First-principles data

Formula & System & Functional & Remark & Result \\
\hline
gallium zinc oxide (amorphous, 2 Ga per 1 Zn) & nearest metal to an H on metal at an O vacancy holding two H (charge 0) & HSE06 on r²SCAN geometries & such values missed their lab check; a learned potential made the glass & average absolute value of e²qQ/h (C_Q) for ⁷¹Ga at 4 such sites occupied by gallium 20.7 MHz; lowest gallium-71 quadrupolar coupling magnitude C_Q across 4 sites where the atom is gallium 14.9 MHz; maximum magnitude of C_Q(⁷¹Ga) over 4 such Ga sites 26.9 MHz; 1σ variability of the ⁷¹Ga QCC magnitude (C_Q) among 4 Ga sites 5.1 MHz \\
amorphous In-Ga-Zn-O (In:Ga:Zn = 1:3:6) & nearest metal to an H on metal at an O vacancy holding one H (charge +1) & HSE06 on r²SCAN geometries & such values missed their lab check; a learned potential made the glass; some sites include a lasting rearrangement of the glass & average absolute value of e²qQ/h (C_Q) for ⁷¹Ga at 8 such sites occupied by gallium 17.7 MHz; lowest gallium-71 quadrupolar coupling magnitude C_Q across 8 sites where the atom is gallium 8.0 MHz; maximum magnitude of C_Q(⁷¹Ga) over 8 such Ga sites 28.8 MHz; 1σ variability of the ⁷¹Ga QCC magnitude (C_Q) among 8 Ga sites 8.2 MHz \\
amorphous In-Ga-Zn-O (In:Ga:Zn = 1:2:1) & metal atom (of those within 4 Å) whose 1s level changes most at interstitial H (charge +1) & LAK on r²SCAN geometries & such values missed their lab check; a learned potential made the glass; some sites include a lasting rearrangement of the glass & maximum magnitude of C_Q(⁷¹Ga) over 5 such Ga sites 22.8 MHz; 1σ variability of the ⁷¹Ga QCC magnitude (C_Q) among 5 Ga sites 4.4 MHz \\
amorphous InGaZnO4 of low density (5.24 g/cm³) & metal with a share of the trapped electrons at an O vacancy holding one H (charge -1; with two electrons trapped on metals) & LAK on r²SCAN geometries & such values missed their lab check; a learned potential made the glass; some sites may ionize in a larger cell; most sites are probably less stable than at charge +1 & maximum magnitude of C_Q(⁷¹Ga) over 7 such Ga sites 35.1 MHz; 1σ variability of the ⁷¹Ga QCC magnitude (C_Q) among 7 Ga sites 9.3 MHz \\
indium gallium oxide (amorphous, 3 In per 1 Ga) & metal with a share of the trapped electrons at interstitial H (charge -1; with two electrons trapped on metals) & HSE06 on r²SCAN geometries & such values missed their lab check; a learned potential made the glass; some sites may ionize in a larger cell; some sites include a lasting rearrangement of the glass; most sites are probably less stable than at charge +1 & average absolute value of e²qQ/h (C_Q) for ⁷¹Ga at 4 such sites occupied by gallium 16.0 MHz; lowest gallium-71 quadrupolar coupling magnitude C_Q across 4 sites where the atom is gallium 13.6 MHz; maximum magnitude of C_Q(⁷¹Ga) over 4 such Ga sites 21.1 MHz; 1σ variability of the ⁷¹Ga QCC magnitude (C_Q) among 4 Ga sites 3.4 MHz \\
indium gallium oxide (amorphous, 1 In per 1 Ga) & metal with a share of the trapped electrons at interstitial H (charge -1; with two electrons trapped on metals) & LAK on r²SCAN geometries & such values missed their lab check; a learned potential made the glass; some sites may ionize in a larger cell; most sites include a lasting rearrangement of the glass; most sites are probably less stable than at charge +1 & average absolute value of e²qQ/h (C_Q) for ⁷¹Ga at 6 such sites occupied by gallium 20.1 MHz; lowest gallium-71 quadrupolar coupling magnitude C_Q across 6 sites where the atom is gallium 11.2 MHz; maximum magnitude of C_Q(⁷¹Ga) over 6 such Ga sites 31.1 MHz; 1σ variability of the ⁷¹Ga QCC magnitude (C_Q) among 6 Ga sites 7.6 MHz \\
indium gallium oxide (amorphous, 1 In per 2 Ga) & nearest metal to an H on metal at interstitial H (charge -1) & LAK on r²SCAN geometries & such values missed their lab check; a learned potential made the glass; some sites include a lasting rearrangement of the glass; most sites probably have a lower form & average absolute value of e²qQ/h (C_Q) for ⁷¹Ga at 4 such sites occupied by gallium 20.3 MHz; lowest gallium-71 quadrupolar coupling magnitude C_Q across 4 sites where the atom is gallium 10.1 MHz; maximum magnitude of C_Q(⁷¹Ga) over 4 such Ga sites 29.6 MHz; 1σ variability of the ⁷¹Ga QCC magnitude (C_Q) among 4 Ga sites 8.7 MHz \\